Q: What does r²SCAN give for ZnLi2SiS4 (space group Pmn21)?
A: The calculated density is 2.534 g cm⁻³, the mean nearest-neighbor separation is 2.217 Å, the lattice constant a is 7.330 Å, the cell parameter along the b axis is 6.804 Å, the c-axis lattice parameter is 6.190 Å and the ⟨dNN⟩ (Li site, 4-fold coordination) is 2.415 Å.